Computed values

We ran transition-state theory on optB88-vdW//r2SCAN+rVV10 on the reaction [C2H2N3]* + Mo(CO)6 → [C2H2N3]Mo(CO)5* + CO at a full inhibitor layer of 1,2,4-triazole (bound by triazole + OH* → C2H2N3* + H2O; 3.4 per nm²) on non-crystalline SiO2 with 4.1 surface OH groups per square nanometer (in-plane cell area 1.45 nm², pressure of the gas 10 Pa) (remark: not checked against measurements; an unconfirmed saddle; one patch of a glass that a learned potential made; the slab has a lower form; with estimated vibrations) and found that its Arrhenius activation energy of the reaction from the adsorbed state (250 °C) is 1.38 eV, its log10 of the rate constant of the reaction from the adsorbed state in s⁻¹ (250 °C) is -0.3, its log10 of the reverse rate constant in s⁻¹ (250 °C) is 4.6 and its log10 of the reaction probability per collision (250 °C) is -10.6.
When the reaction CHO2* + H2O → HCOOH + OH* at a full inhibitor layer of HCOOH (bound by HCOOH + NH2* → CHO2* + NH3; 4.3 per nm²) on amorphous Si3N4 with 4.3 NH2 and 4.3 NH per 100 Å² of surface (in-plane cell area 1.16 nm², pressure of the gas 10 Pa) is calculated with transition-state theory on rev-vdW-DF2//r2SCAN+rVV10 (remark: r2SCAN+rVV10 missed its lab check on layers' densities and losses; its edge-sharing tetrahedra may be unusually reactive; one patch of a glass that a learned potential made; the slab has a lower form), the Arrhenius activation energy of the reaction from the adsorbed state (250 °C) is 0.63 eV, the log10 of the rate constant of the reaction from the adsorbed state in s⁻¹ (250 °C) is 4.9, the log10 of the reverse rate constant in s⁻¹ (250 °C) is 8.8 and the log10 of the reaction probability per collision (250 °C) is -7.4.
We ran transition-state theory on optB88-vdW//r2SCAN+rVV10 on the reaction O-H* + MoCl5 → O-MoCl4* + HCl at a full inhibitor layer of butylphosphonic acid (bound by BuPO3H2 + OH* → PC4H10O3* + H2O; 3.3 per nm²) on non-crystalline HfO2 with 6.7 surface OH groups per square nanometer (in-plane cell area 1.19 nm², pressure of the gas 10 Pa) (remark: not checked against measurements; a higher saddle may lie on the way; an unconfirmed saddle; one patch of a glass that a learned potential made; with estimated vibrations) and found that its Arrhenius activation energy of the reaction from the adsorbed state (400 °C) is 0.86 eV, its log10 of the rate constant of the reaction from the adsorbed state in s⁻¹ (400 °C) is 5.4, its log10 of the reverse rate constant in s⁻¹ (400 °C) is 9.3 and its log10 of the reaction probability per collision (400 °C) is -6.6.
When the reaction Mo(C6H6)2 → C12H11Mo* + H* (by C-H scission) at a full inhibitor layer of bis(dimethylamino)dimethylsilane (bound by SiMe2(NMe2)2 → SiC4H12N* + C2H6N*; 1.3 per nm²), less one molecule per cell, on bare W(110) surface (in-plane cell area 1.48 nm², pressure of the gas 10 Pa) is calculated with transition-state theory on rev-vdW-DF2//r2SCAN+rVV10 (remark: not checked against measurements; with estimated vibrations), the Arrhenius activation energy of the reaction from the adsorbed state (250 °C) is 0.32 eV, the log10 of the rate constant of the reaction from the adsorbed state in s⁻¹ (250 °C) is 10.0 and the log10 of the reverse rate constant in s⁻¹ (250 °C) is 7.2.
We ran transition-state theory on r2SCAN+rVV10 on the reaction Ru(tmm)(CO)3 → Ru(tmm)(CO)2* + CO* (Ru(tmm)(CO)3 = tricarbonyl(trimethylenemethane)ruthenium) at a full inhibitor layer of aniline (bound by aniline → C6H6N* + ½ H2; 1.9 per nm²) on bare Ru(0001) surface (in-plane cell area 1.57 nm², pressure of the gas 10 Pa) (remark: not checked against measurements; with estimated vibrations) and found that its Arrhenius activation energy of the reaction from the adsorbed state (250 °C) is 0.15 eV, its log10 of the prefactor of the reaction from the adsorbed state in s⁻¹ (250 °C) is 13.1, its log10 of the rate constant of the reaction from the adsorbed state in s⁻¹ (250 °C) is 11.6, its log10 of the reverse rate constant in s⁻¹ (250 °C) is 9.5 and its log10 of the forward rate per site in s⁻¹, ignoring the reverse reaction (250 °C) is 4.2.
We ran transition-state theory on optB88-vdW//r2SCAN+rVV10 on the reaction thiophene → C4H4S* (with its ring open) on pristine TiN(100) (in-plane cell area 1.16 nm², pressure of the gas 10 Pa) (remark: r2SCAN+rVV10 missed its lab check on sticking probabilities) and found that its Arrhenius activation energy of the reaction from the adsorbed state (250 °C) is 0.78 eV, its log10 of the rate constant of the reaction from the adsorbed state in s⁻¹ (250 °C) is 6.2, its log10 of the reverse rate constant in s⁻¹ (250 °C) is 8.5 and its log10 of the forward rate per site in s⁻¹, ignoring the reverse reaction (250 °C) is 2.2.
We ran transition-state theory on r2SCAN+rVV10 on the reaction C2H3O2* + H2O → AcOH + OH* at a full inhibitor layer of acetic acid (bound by AcOH + OH* → C2H3O2* + H2O; 5.4 per nm²) on non-crystalline Al2O3 with 7.2 surface OH groups per square nanometer (in-plane cell area 1.11 nm², pressure of the gas 10 Pa) (remark: this method missed its lab check on layers' densities and losses; a higher saddle may lie on the way; one patch of a glass that a learned potential made; the slab has a lower form; the top comes before the co-reactant splits; with estimated vibrations) and found that its Arrhenius activation energy of the reaction from the adsorbed state (250 °C) is 1.42 eV, its log10 of the prefactor of the reaction from the adsorbed state in s⁻¹ (250 °C) is 13.2, its log10 of the rate constant of the reaction from the adsorbed state in s⁻¹ (250 °C) is -0.5, its log10 of the reverse rate constant in s⁻¹ (250 °C) is 12.5 and its log10 of the reaction probability per collision (250 °C) is -9.3.